Simulation summary

Calculations on the reaction O-SiMe3* + [AlMe2(OiPr)]2 → O-Al2Me3(OiPr)2* + SiMe4 (inhibitor's displacement; following O-H* + SiMe3(NMe2) → O-SiMe3* + HNMe2; the grafted Si is bonded to one O of the surface) on α-cristobalite SiO2(101) with 4.9 single silanols per nm² (1.63 nm² cell) with HSE06-D3(BJ)//r2SCAN+rVV10 (remark: not checked against measurements) yield an E_ads before reaction (negative = bound) of -1.02 eV, a reaction energy from separated reactants to separated products of -0.97 eV, an E_rxn at the most stable site found (separated products vs. separated reactants) of -1.10 eV, a pre-desorption reaction energy, from separated reactants to adsorbed products of -1.36 eV and an energy needed to release the adsorbed product into the gas phase of 0.39 eV.
Calculations on the reaction Si-H* + SiMe3(NHSiMe3) → Si-SiMe3* + SiMe3(NH2) (ligand exchange on a hydrogen-ended surface) on Si(100)-(2×1), with one H on each dimer atom (1.18 nm² cell) with r2SCAN+rVV10 (remark: not checked against measurements) yield an adsorption energy E_ads of the reactant (negative = exothermic) of -0.49 eV, a reaction energy from separated reactants to separated products of 0.29 eV, a pre-desorption reaction energy E_rxn (vs. separated reactants) of -0.11 eV and an energy change on desorption of the product molecule (adsorbed → gas) of 0.40 eV.
With ωB97M-V//r2SCAN+rVV10 with a CCSD(T) cluster correction, we obtain for the reaction H2O(g) → OH* + H* (dissociative adsorption; OH goes to the Si atom and H to the Ge atom) at the two atoms of one dimer (bare Si and bare Ge) on H/Si(001)-(2×1), H-covered everywhere but the reaction site (periodic surface cell, 2.36 nm²) (remark: not checked against measurements) an E_ads before reaction (negative = bound) of -0.76 eV and a reaction energy from separated reactants to product of -2.43 eV.
With RPBE//r2SCAN+rVV10, we obtain for the etch step (*N)2SiF2 + HCl(g) → (*N)SiClF2 + *NH (HCl breaking the Si-N back bond; once the site has reacted with 1 HF) on amorphous Si3N4 with 4.3 F and 4.3 NH per nm² (at the Si that starts bonded to F at 1.58, F at 1.58, N at 1.72 and N at 1.74 Å, whose 1.72 Å bond breaks, 1.16 nm² cell) (remark: not checked against measurements; one patch of a glass that a learned potential made; one site of one small amorphous model; the surface is metastable, as it has a lower form) an adsorption energy E_ads before reaction (negative = exothermic) of 0.03 eV and an energy of reaction from isolated reactants to product at the most favorable site sampled of -0.72 eV.